{"formula": "half-Heusler NiTiSb", "xc": "DFT-r2SCAN", "vibrational Helmholtz free energy at 50 K [meV per atom]": 31, "vibrational Helmholtz free energy at 100 K [meV per atom]": 28, "vibrational Helmholtz free energy at 200 K [meV per atom]": 10, "vibrational Helmholtz free energy at 298 K [meV per atom]": -19, "vibrational Helmholtz free energy at 600 K [meV per atom]": -150, "vibrational Helmholtz free energy at 1000 K [meV per atom]": -383}
{"formula": "Gd2O2Se", "sg": "P-3m1", "xc": "DFT-r2SCAN", "vibrational Helmholtz free energy at 50 K [meV per atom]": 44, "vibrational Helmholtz free energy at 100 K [meV per atom]": 41, "vibrational Helmholtz free energy at 200 K [meV per atom]": 27, "vibrational Helmholtz free energy at 298 K [meV per atom]": 3, "vibrational Helmholtz free energy at 600 K [meV per atom]": -111, "vibrational Helmholtz free energy at 1000 K [meV per atom]": -321}
{"formula": "NiTlNaF6", "sg": "P-31c, no. 163", "xc": "r2SCAN+U", "vibrational Helmholtz free energy at 50 K [meV per atom]": 45, "vibrational Helmholtz free energy at 100 K [meV per atom]": 42, "vibrational Helmholtz free energy at 200 K [meV per atom]": 28, "vibrational Helmholtz free energy at 298 K [meV per atom]": 5, "vibrational Helmholtz free energy at 600 K [meV per atom]": -108, "vibrational Helmholtz free energy at 1000 K [meV per atom]": -314}
{"formula": "Al13Cr4Si4", "sg": "F-43m, no. 216", "xc": "DFT-r2SCAN", "vibrational Helmholtz free energy at 50 K [meV per atom]": 50, "vibrational Helmholtz free energy at 100 K [meV per atom]": 49, "vibrational Helmholtz free energy at 200 K [meV per atom]": 39, "vibrational Helmholtz free energy at 298 K [meV per atom]": 21, "vibrational Helmholtz free energy at 600 K [meV per atom]": -76, "vibrational Helmholtz free energy at 1000 K [meV per atom]": -262}
{"formula": "ilmenite-type NiMnO3", "sg": "R-3", "xc": "r2SCAN+U", "vibrational Helmholtz free energy at 50 K [meV per atom]": 77, "vibrational Helmholtz free energy at 100 K [meV per atom]": 76, "vibrational Helmholtz free energy at 200 K [meV per atom]": 71, "vibrational Helmholtz free energy at 298 K [meV per atom]": 59, "vibrational Helmholtz free energy at 600 K [meV per atom]": -11, "vibrational Helmholtz free energy at 1000 K [meV per atom]": -158}
{"formula": "rhodium(III) sulfide", "sg": "R-3c, no. 167", "xc": "DFT-r2SCAN", "vibrational Helmholtz free energy at 50 K [meV per atom]": 51, "vibrational Helmholtz free energy at 100 K [meV per atom]": 49, "vibrational Helmholtz free energy at 200 K [meV per atom]": 39, "vibrational Helmholtz free energy at 298 K [meV per atom]": 21, "vibrational Helmholtz free energy at 600 K [meV per atom]": -76, "vibrational Helmholtz free energy at 1000 K [meV per atom]": -262}
{"formula": "dimolybdenum carbide", "sg": "Pnnm, no. 58", "xc": "DFT-r2SCAN", "vibrational Helmholtz free energy at 50 K [meV per atom]": 61, "vibrational Helmholtz free energy at 100 K [meV per atom]": 59, "vibrational Helmholtz free energy at 200 K [meV per atom]": 49, "vibrational Helmholtz free energy at 298 K [meV per atom]": 30, "vibrational Helmholtz free energy at 600 K [meV per atom]": -64, "vibrational Helmholtz free energy at 1000 K [meV per atom]": -244}
{"formula": "Zn4RbAs2P", "sg": "P4/mmm, no. 123", "xc": "DFT-r2SCAN", "vibrational Helmholtz free energy at 50 K [meV per atom]": 24, "vibrational Helmholtz free energy at 100 K [meV per atom]": 18, "vibrational Helmholtz free energy at 200 K [meV per atom]": -8, "vibrational Helmholtz free energy at 298 K [meV per atom]": -44, "vibrational Helmholtz free energy at 600 K [meV per atom]": -200, "vibrational Helmholtz free energy at 1000 K [meV per atom]": -466}